DFT results

Task: estimate the LC-ωPBE-D3(BJ)/SMD//B3LYP-D4 result for the aqueous cleavage of the Al-N bond of [Al(OH)3-NH2]⁻ (a cluster model of AlN in an alkali) by H3PO4 (3 further explicit waters, etchant at 1 mol/L, a path on which the metal first binds the new group) (remark: this method missed its lab check; the change with temperature is unreliable; the metal has fewer neighbors than in many solids, so may react far more easily than its film; the metal may hold too few waters; ωB97M-V's barriers on metals are below measured ones).
Answer: log10 of the per-bond transition state theory rate in s⁻¹ at 80 °C in 1 M etchant 9.3 and log10 of the per-bond transition state theory rate in s⁻¹ at 160 °C in 1 M etchant 10.2

Task: estimate the r2SCAN-D4/SMD//B3LYP-D4 result for the aqueous cleavage of the Si-N bond of Si(OPO(OH)2)(OH)2-NHSiH3 (a cluster model of nitride in phosphoric acid) by acid hydrolysis with H3O⁺ (3 further explicit waters, etchant at 1 mol/L, associative path) (remark: this method missed its lab check; the change with temperature is unreliable; ωB97M-V's Si-N barriers are far below those from measured etch rates).
Answer: log10 of the per-bond transition state theory rate in s⁻¹ at 80 °C in 1 M etchant 8.3 and log10 of the per-bond transition state theory rate in s⁻¹ at 160 °C in 1 M etchant 7.1

Task: estimate the LC-ωPBE-D3(BJ)/SMD//B3LYP-D4 result for the aqueous cleavage of the Si-O bond of Si(OCH3)2(CH=CH2)-OCH3 by acid hydrolysis with H3O⁺ (3 further explicit waters, etchant at 1 mol/L, associative path) (remark: this method missed its lab check; the change with temperature is unreliable; probably too high, as the hydronium must stay beside the bond).
Answer: log10 of the per-bond transition state theory rate in s⁻¹ at 80 °C in 1 M etchant -0.8 and log10 of the per-bond transition state theory rate in s⁻¹ at 160 °C in 1 M etchant 0.0

Q: What does PBE0-D3(BJ)/SMD//B3LYP-D4 give for the aqueous cleavage of the Si-O bond of Si(OH)3-OB(OH)2 (a cluster model of borosilicate glass) by H3PO4 (3 further explicit waters, etchant at 1 mol/L, associative path) (remark: this method missed its lab check; the change with temperature is unreliable)?
A: The log10 of the per-bond transition state theory rate in s⁻¹ at 80 °C in 1 M etchant is 2.7 and the log10 of the per-bond transition state theory rate in s⁻¹ at 160 °C in 1 M etchant is 2.4.

Q: What does r2SCAN-D4/SMD//B3LYP-D4 give for the reaction of H3PO4 with SiF3–OSi(OH)2F (model compound for SiO2) that cleaves the Si–O linkage in aqueous solution (3 further explicit waters, etchant at 1 mol/L, associative path) (remark: this method missed its lab check; the change with temperature is unreliable)?
A: The log10 of the per-bond transition state theory rate in s⁻¹ at 80 °C in 1 M etchant is 6.7 and the log10 of the per-bond transition state theory rate in s⁻¹ at 160 °C in 1 M etchant is 5.6.

Q: What does ωB97M-V/C-PCM//B3LYP-D4 give for the aqueous cleavage of the Sn-O bond of Sn(OH)3-OSn(OH)3 (a cluster model of SnO2) by HF (3 further explicit waters, etchant at 1 mol/L, a path on which the metal first binds the new group) (remark: this method missed its lab check; the change with temperature is unreliable; the metal has fewer neighbors than in many solids, so may react far more easily than its film; the metal may hold too few waters; ωB97M-V's barriers on metals are below measured ones; forms with a further bridge, which can be much lower, were left out)?
A: The log10 of the per-bond transition state theory rate in s⁻¹ at 80 °C in 1 M etchant is 6.2.

Q: What does PBE0-D3(BJ)/SMD//B3LYP-D4 give for Si-N cleavage by F⁻(aq) + NH4⁺(aq) in Si(NH2)3-N(SiH3)2 (SiN cluster model) (3 further explicit waters, etchant at 1 mol/L, its parts already together, associative path) (remark: this method missed its lab check; the change with temperature is unreliable; probably overstates the barrier, as another protonated group would leave first; ωB97M-V's Si-N barriers are far below those from measured etch rates)?
A: The log10(k_Eyring/s⁻¹) per bond at 80 °C with 1 mol/L pre-associated etchant is 2.7.

Q: What does ωB97M-V/C-PCM//B3LYP-D4 give for the aqueous cleavage of the Si-O bond of Si(OH)3-OSO2OH (a cluster model of SiO2 in sulfuric acid) by water (helped by H3PO4) (3 further explicit waters, etchant at 1 mol/L, associative path) (remark: this method missed its lab check; the change with temperature is unreliable)?
A: The log10 of the per-bond transition state theory rate in s⁻¹ at 80 °C in 1 M etchant is 6.3 and the log10 of the per-bond transition state theory rate in s⁻¹ at 160 °C in 1 M etchant is 6.2.

Q: What does DLPNO-CCSD(T)/CBS//B3LYP-D4 plus ωB97M-V/SMD solvation give for the aqueous cleavage of the B-O bond of [B(OH)3-OSiH3]⁻ (a cluster model of borosilicate glass) by HF2⁻ (3 further explicit waters, etchant at 1 mol/L, dissociative path) (remark: this method missed its lab check; the change with temperature is unreliable; continuum solvation is poor at so high a charge)?
A: The log10 of the per-bond transition state theory rate in s⁻¹ at 80 °C in 1 M etchant is 3.9.

Task: estimate the ωB97M-V/C-PCM//B3LYP-D4 result for the aqueous oxidation of the Si-Sn bond of Si(OH)3-SnH3 (a cluster model of SiGeSn) by H2O2 (3 further explicit waters, etchant at 1 mol/L, multistep oxidation) (remark: this method missed its lab check; the change with temperature is unreliable).
Answer: log10 of the per-bond transition state theory rate in s⁻¹ at 80 °C in 1 M etchant -0.5

Q: What does LC-ωPBE-D3(BJ)/SMD//B3LYP-D4 give for the aqueous cleavage of the B-N bond of B(OH)2-NHBH2 (a cluster model of boron nitride) by HF2⁻ (3 further explicit waters, etchant at 1 mol/L, associative path) (remark: this method missed its lab check; the change with temperature is unreliable)?
A: The log10 of the per-bond transition state theory rate in s⁻¹ at 80 °C in 1 M etchant is 1.5.

Task: estimate the PBE0-D3(BJ)/SMD//B3LYP-D4 result for aqueous Si-N bond rupture in the Si(OSiH3)(NH2)2-NHSiH3 cluster model of Si oxynitride with HF as the etching species (3 further explicit waters, etchant at 1 mol/L, associative path) (remark: this method missed its lab check; the change with temperature is unreliable; probably overstates the barrier, as another protonated group would leave first; ωB97M-V's Si-N barriers are far below those from measured etch rates).
Answer: log10 of the per-bond transition state theory rate in s⁻¹ at 80 °C in 1 M etchant 3.7